Calculated properties

Crystal, Symmetry, Functional, N(EF) [per eV per atom]
Au7Pt3Ba8Cs2, No. 38, DFT-PBE, 0.50